{"compound": "SiO2 film on the Si(001) substrate in model 3", "system": "Si atom (bonded to 4 Si at 2.31 to 2.36 Å; 2.4 Å from the defect's centre; 4.8 Å into the Si from the interface) at a Si vacancy (charge +1; spin moment 1 μB; 3.4 Å into the Si from the interface) in a stack", "method": "HSE06 ΔSCF", "remark": "atoms' shifts narrowly missed their lab check; one small model of the interface; the mean of any spin-split line; atoms move off their sites; the defect has rebonded away from its first site; the frozen core made Si's shifts 12% too large in test molecules", "core-level Si 2p binding-energy shift (relative to the same atom without the defect) [eV]": 0.24}
{"compound": "Al3O3N glass", "system": "one N2 molecule, at one cell's bottleneck, in a ring of 5 Al, 2 N and 3 O atoms, centred 2.01 Å from the nearest atom of the undisturbed glass, closest contact N to O 2.15 Å", "method": "r2SCAN+rVV10", "remark": "a learned potential made the glass; bonds of the glass change; for the intact gas, which may also react with the glass; the gas is partly an ion, which semilocal DFT favours; a lower path may be missing", "length of the hop over the barrier [Å]": 2.8, "largest net move of an atom of the glass in the hop over the barrier [Å]": 0.9, "barrier of that single hop from its shallower side (at coarser settings) [eV]": 0.22, "barrier of that single hop from its deeper side (at coarser settings) [eV]": 1.89}
{"compound": "SiOC(CH3)(CHC(CH3)(O)) surface species on Rh(100)", "method": "optB88-vdW//rev-vdW-DF2", "remark": "the same calculation in rev-vdW-DF2 missed its lab check", "formation energy (against CH4(g), H2O(g), SiH4(g) and H2(g)) [eV]": 1.61}
{"compound": "Ru(0001), with a quarter layer of O in hcp hollows (2×2)", "system": "band of the rock of CH3 bonded to N (mixed with the antisymmetric N-C stretch of CH3 bonded to N; the 2nd highest in wavenumber of 3 such; 2 modes per cell) at the reacting site after the step SiMe3(NMe2) → SiMe3* + NMe2*, 1.0 nm² cell", "method": "DFT-PBEsol", "remark": "such values missed their lab check in r2SCAN+rVV10; the product may have lower forms", "harmonic wavenumber (intensity-weighted mean) [cm-1]": 1107}
{"compound": "hydroxylated (101) face of α-cristobalite SiO2 with 4.9 OH nm⁻² present as single silanols", "system": "band of the O-H stretch of weakly hydrogen-bonded OH bonded to Si (the higher in wavenumber of 2 such; 2 modes per cell) at the reacting site before the step O-H* + Ir(EtCp)(cod) → O-Ir(cod)* + EtCpH (cod = 1,5-cyclooctadiene), slab model with a cell area of 1.6 nm²", "method": "DFT-PBEsol", "remark": "such values missed their lab check in r2SCAN+rVV10", "harmonic wavenumber (intensity-weighted mean) [cm-1]": 3588}
{"compound": "platinum", "space_group": "Fm-3m, cubic", "system": "freestanding 0.68 nm (111) film, 3 atomic layers thick, top surface covered by an ordered hydrogen overlayer at 7.5 atoms nm⁻²", "method": "RPBE on rescaled PBEsol geometries", "density of states at the Fermi level (per atom of the conductor) [states/(eV atom)]": 1.87}
{"compound": "pseudomorphic Al0.25Ga0.75N on GaN(0001)", "system": "Ga atom (bonded to 3 N at 1.96 to 2.06 Å and 1 Ga at 2.76 Å; 2.3 Å from the defect's centre; 0.9 Å into the GaN from the interface at the Ga face (0001) of GaN) at an N vacancy with added F (charge 0; 2.2 Å into the GaN from the interface at the Ga face (0001) of GaN) in a stack", "method": "PBEsol ΔSCF on HSE06 geometries", "remark": "atoms' shifts narrowly missed their lab check; one small model of the interface; the alloy is an ordered stand-in", "core-level Ga 2p binding-energy shift (relative to the same atom without the defect) [eV]": -0.31, "initial-state part of the Ga 2p shift (relative to the same atom without the defect) [eV]": 0.07, "final-state (screening) part of the Ga 2p shift (relative to the same atom without the defect) [eV]": -0.38}
{"compound": "non-crystalline In-Zn oxide of metal composition In:Zn = 1:2", "system": "O atom (bonded to 3 In and 1 Zn; to 3 In and 2 Zn without the defect; 3.13 Å from the defect) at an O vacancy (charge 0; the missing O was bonded to 2 In and 2 Zn; nearest metals Zn at 2.1 Å, Zn at 2.2 Å, In at 2.3 Å, In at 2.6 Å and Zn at 3.3 Å)", "method": "DFT (r2SCAN)", "remark": "not checked against measurements; a learned potential made the glass; with the core hole its sign may differ", "initial-state O 1s binding-energy shift (relative to its element's mean in the defect-free film) [eV]": 0.20, "initial-state O 1s binding-energy shift (relative to the same atom without the defect) [eV]": 0.17}
{"compound": "reaction Ni(CH2CHCH2)(Cp)* → Ni(cyclo[CCHCHCHCH])(CH2CHCH2)* + H* on Ni/Si-terminated NiSi(111) precovered with 1.7 CH2CHCH2 per nm²", "system": "periodic surface cell of 1.16 square nanometres", "method": "r2SCAN+rVV10//rev-vdW-DF2", "remark": "the same calculation in rev-vdW-DF2 missed its lab check on clean surfaces' barriers; the barrier may be far too high, as the path may not begin at the reactant's lowest pose", "activation barrier from the adsorbed reactant [eV]": 0.91, "energy of the transition state relative to the gas-phase reactant [eV]": -1.12}
{"compound": "Si(110) with adsorbed H covering the rest of the surface", "system": "band of the Si-H stretch of SiH3 bonded to Ge (one mode per cell) at the reacting site after the step Si2H6(g) → SiH3* + SiH3* (at two bonded surface atoms (bare Si and bare Ge)), slab model with a cell area of 1.3 nm²", "method": "DFT-PBEsol", "remark": "not checked against measurements; the product may have lower forms; rough, from few k-points", "infrared intensity (per cell, summed over both in-plane directions) [km/mol]": 120}
{"compound": "non-crystalline Ga-Zn oxide of metal composition Ga:Zn = 1:1", "system": "O atom (bonded to 2 Ga and 2 Zn; 3.34 Å from the defect) at an O vacancy holding one H (charge +1; as H on metal; the missing O was bonded to 2 Ga and 1 Zn; nearest metals Zn at 1.9 Å, Ga at 2.0 Å, Ga at 3.1 Å, Zn at 3.3 Å and Zn at 3.5 Å)", "method": "LAK on r2SCAN geometries", "remark": "such values missed their lab check; a learned potential made the glass; the sign means little, as η is near 1", "quadrupole coupling C_Q of ¹⁷O [MHz]": -2.48}
{"compound": "pristine (0001) facet of α-phase Al2O3", "system": "Cl atom (in Cl2Si; bonded to Si, and to Al of the surface; Cl-Si 2.17 Å, Cl-surface Al 2.39 Å) of the adsorbed product of the step SiCl3* → SiCl2* + Cl* (earlier: Si2Cl6 dissociates at its bond to SiCl3; SiCl3 = trichlorosilyl), coverage = 0.73/nm2", "method": "PBEsol ΔSCF on r2SCAN+rVV10 geometries", "remark": "not checked against measurements; the product may have lower forms", "core-level Cl 2p3/2 binding-energy shift (relative to Cl bonded to Si in gaseous Si2Cl6) [eV]": -0.54}
{"compound": "gas-phase ligand exchange between MoH2(O)Cl2 and SiH4 to form MoH3(O)Cl and SiH3Cl", "method": "PBE0-D3(BJ)//ωB97X-D3(BJ)", "remark": "not checked against measurements", "reaction enthalpy at 298 K [kJ/mol]": 3.9}
{"compound": "Si0.5Ge0.5(100)(2×1) with one F per dimer atom", "system": "etch step (*Ge)(*GeF)(*Si)SiF + F(g) → (*Ge)(*GeF)SiF2 + *Si• (F• breaking the Si-Si back bond), one Si at the site coordinated before the step to F at 1.59 Å, Si at 2.36 Å and Ge at 2.39 and 2.47 Å, 1.22 nm² simulation cell", "method": "rev-vdW-DF2//r2SCAN+rVV10", "remark": "not checked against measurements; a structure isn't fully relaxed; its electronic state is in doubt; one random arrangement of the alloy", "reaction energy (from the separated reactants to the product) [eV]": -3.99}
{"compound": "fluorinated monoclinic HfO2(-111), with 18.3 F per nm²", "system": "surface F atom (bonded to Hf, and to Al of the adsorbate; 0.1 Å above the adsorbate-free surface's top heavy atom) beside intact adsorbed AlMe3, coverage 0.76 per nm²", "method": "r2SCAN+rVV10", "remark": "the surface is metastable, as it has a lower form; partly dissociated, with a bond stretched by over 18%; at best metastable, as a reacted form is lower; a bond of the surface opens", "bond length F-Hf [Å]": 2.08, "bond length F-Al (to the adsorbate) [Å]": 1.82}
{"compound": "hydrogenated amorphous silicon carbide (SiC:H) with 42% H (modelled as Si40C44H60)", "system": "reaction Si-H + HBr → Si-Br + H2 of one molecule with one Si-H bond, at one 1.48 Å bond picked as typical, with the attacked Si bonded to 1 H, 1 C and 2 Si, and the leaving H to 1 Si, with the molecule beside it, before it reacts", "method": "r2SCAN+rVV10", "remark": "the glass is a bond-switching model; other bonds change too; the molecule is no longer intact at the start", "distance from the attacked Si to the leaving H [Å]": 1.54, "distance from the attacked Si to the molecule's Br [Å]": 4.42, "distance from the molecule's Br to the transferred H [Å]": 3.28, "distance from the leaving H to the transferred H [Å]": 2.17}